compound, symmetry, system, functional, remark, result
gas-phase reaction Sn(OtBu)4 + H2O → Sn(OH)(OtBu)3 + tBuOH, -, -, ωB97M(2)//PBE0-D3(BJ), not checked against measurements; the barrier from the reactants' complex may be much higher, one-step activation enthalpy at 298 K relative to the separated reactants 13.1 kJ/mol
monoclinic Al7InN8, "Cm, no. 8", "chromium substituting for aluminum (Cr_Al), ordered alloy, Wyckoff position 4b coordinated by 4 N atoms at 1.89 Å on average, using elemental reservoirs", r²SCAN with HSE06 band edges, not checked against measurements, midgap formation energy 2.69 eV; defect charge state q (E_F at midgap) 1 e
isolated neutral C–Cr diatomic system, -, lowest-energy electronic state found, scalar-relativistic r²SCAN, -, energy difference ΔE between the second-lowest and lowest electronic configurations found at a separation of 1 Å 0.71 eV; energy difference ΔE between the second-lowest and lowest electronic configurations found at a separation of 1.1 Å 0.50 eV; energy difference ΔE between the second-lowest and lowest electronic configurations found at a separation of 1.2 Å 0.39 eV; energy difference ΔE between the second-lowest and lowest electronic configurations found at a separation of 1.3 Å 0.36 eV; energy difference ΔE between the second-lowest and lowest electronic configurations found at a separation of 1.4 Å 0.37 eV
the MnP-type PtSi(010) / 4 atomic planes of hcp Ru(0001) / MnP-type PtSi(010) junction, -, "listed from the bottom up, matched at 3:16:3 surface cells, strained by up to 3.1%, each crystal's close-packed rows turned from the last one's by 8° then 8°", GGA-PBEsol, the same calculation in r2SCAN missed its lab check; an idealized interface; a lower structure may exist, work of adhesion (W_adh) of the upper PtSi to the Ru interlayer 3.72 J/m2
"aqueous cleavage of the Si-C bond of Si(OH)3-CH2Cl (a cluster model of a low-k film, as made or after a plasma) by acid hydrolysis with H3O⁺", -, "3 extra explicit H2O, [etchant] = 1 M, direct route, no adduct", r²SCAN-D4/SMD//B3LYP-D4, "this method missed its lab check; probably too high, as the hydronium must stay beside the bond", "ΔG of the reactant complex vs. separated reactants (25 °C) 22.5 kJ/mol; Gibbs energy of the transition state relative to the separated reactants (Si-O forms, Si-C breaks and 2 H transfers, 25 °C) 179.1 kJ/mol; product-complex free energy at 25 °C, referenced to the free reactants -58.6 kJ/mol"
hcp Os (22-43)[1-100] symmetric tilt grain boundary, -, -, RPBE, not checked against measurements, work of separation 4.86 J/m2
isolated neutral Ca–Ga diatomic system, -, "head-on approach along the lowest potential curve found, at the stated c.m. energy", scalar-relativistic CCSD(T), not checked against measurements, distance of closest approach r_0 at E = 1000 eV 0.521 Å; distance of closest approach r_0 at E = 3000 eV 0.3529 Å
the gas-phase dissociation AlMe2(iPr)⁺ → AlMe2⁺ + iPr, -, -, ωB97M-V//ωB97X-D3(BJ), not checked against measurements, fragmentation energy at 0 K 1.23 eV
gas-phase reaction Pt(iPr-amd)2 → Pt(iPr-amd) + iPr-amd, -, "iPr-amd: N,N'-diisopropylacetamidinato", ωB97M(2)//PBE0-D3(BJ), not checked against measurements, bond-breaking enthalpy at 298 K 467.7 kJ/mol
formation of Al(N(CH3)2)3Cl* and Rh(CO)2* from Al(N(CH3)2)3* and RhCl(CO)2* on the Al/Rh termination of RhAl(110), -, -, r²SCAN+rVV10//rev-vdW-DF2, the same calculation in rev-vdW-DF2 missed its lab check, E_a relative to separately adsorbed reactants 1.07 eV
EtSH adsorbed on bare β-Ga2O3(010), -, "coverage 0.73 per nm², intact", r²SCAN+rVV10, "the surface is metastable, as it has a lower form; at best metastable, as a reacted form is lower in r2SCAN+rVV10", net charge of the adsorbed species by Bader partitioning 0.20 e; vacuum energy level shift on adsorption -0.79 eV
β-Si3N4, P63/m, "Ge on N's site, on the N site with 3 Si neighbours at a mean 1.73 Å, net spin 1 μB at charge 0 and 0 μB at charge -1, in a metastable form at charge -1", DD-r²SCAN, one charge is never the lowest (negative U); such values missed their lab check, "vertical emission energy for radiative electron capture at charge state 0 1.37 eV; vertical absorption energy for exciting an electron from the defect at charge -1 to the conduction band 2.86 eV; vertical photoluminescence energy for hole capture at charge -1 4.10 eV; vertical valence-band-to-defect transition energy, initial charge 0 5.58 eV"
solid Zn(hfac)2, -, "disordered molecular crystal modeled as ordered, space group C2/c, 4 formula units in the primitive cell", rev-vdW-DF2, -, mean Zn-O bond length 1.963 Å; smallest intermolecular F–H separation 2.40 Å; smallest intermolecular F–C separation 3.02 Å; shortest intermolecular d(F···F) 2.77 Å; shortest intermolecular d(Zn···Zn) 3.57 Å
CH3C(CH2)C(CH3)CH3 adsorbed on Al-terminated RuAl(100), -, -, r²SCAN+rVV10//rev-vdW-DF2, the same calculation in rev-vdW-DF2 missed its lab check, formation energy relative to CH4(g) and H2(g) 4.33 eV
aqueous [In(C10H12N2O8)(H2O)2]⁻, -, "dodecahedral, singlet, ligand bound by 2 amine N and 4 carboxyl O; ligand, in any protonation state: ethylenediaminetetraacetate", ωB97M-V/SMD//B3LYP-D4 with 12 explicit outer waters, -, net IAO charge on the outer-sphere waters -0.28 e
pristine TiN(100), -, "intact adsorbed SiHMe3, areal coverage of 0.86 per square nanometer", r²SCAN on r²SCAN+rVV10 geometries, -, work function Φ of the adsorbate/substrate system 2.29 eV
"amorphous multicomponent oxide with In, Ga and Zn cations in a mole ratio of 3:2:1", -, "O vacancy (charge +1; the missing O was bonded to 1 In and 2 Ga; nearest metals In at 2.1 Å, Ga at 2.2 Å, Ga at 2.4 Å, Ga at 3.2 Å and In at 3.8 Å)", HSE06, not checked against measurements; a learned potential made the glass, E_q − ½(E_(q−1) + E_(q+1)) (> 0: charge state q never stable) 0.79 eV
LaCp3 adsorbed on α-cristobalite SiO2(101) with 4.9 single silanols per nm², -, associative (non-dissociative) adsorption at 0.61 nm⁻², r²SCAN+rVV10, this method missed its lab check, "energy of adsorption, negative when adsorption is favorable -1.59 eV"
gaseous CoI3, -, name: cobalt triiodide, ωB97M-V//ωB97X-D3(BJ), -, spin multiplicity of the ground state 5
amorphous HfO2 with 6.7 OH per nm², -, "tris(dimethylamino)(methyl)silane adsorbed, 1.19 nm² cell", r²SCAN+rVV10, one patch of a glass that a learned potential made, "change in the cell's dipole moment on adsorption (positive if its positive end points outward) 0.38 e Å; zero-point energy correction to the adsorption energy 0.10 eV; ΔS_ads^harm at 250 °C, 1 bar -225 J/(mol K)"
Sc(C2H4)Cl2* dissociation into ScCl2* and C2H4* on the Al/Sc-terminated Al3Sc(111) surface, -, -, r²SCAN+rVV10//rev-vdW-DF2, this method puts whole depositions too far uphill, reaction energy with each species adsorbed separately -0.18 eV
rocksalt lutetium monobismuthide, -, DFT-r2SCAN optimised crystal structure, r²SCAN, "without dispersion, so weakly bound layers or chains may lie too far apart", ρ₀λ product (constant mean free path approximation) 73.1 ×10⁻¹⁶ Ω m²
gaseous ScMe, -, name: methylscandium, ωB97X-D3(BJ), -, zero-point energy 0.899 eV; lowest harmonic wavenumber ν̃_min 393 cm⁻¹; highest harmonic vibrational frequency 3096 cm⁻¹
(111) orthorhombic Rh2Si surface, "Pnma, no. 62", "outer planes as cut: Rh/Si/Si/Rh at depths of 0.0/0.1/0.3/0.9 Å, axes: 5.5 × 3.9 × 7.4 Å", optB88-vdW//rev-vdW-DF2, not checked against measurements, surface energy 2.21 J/m2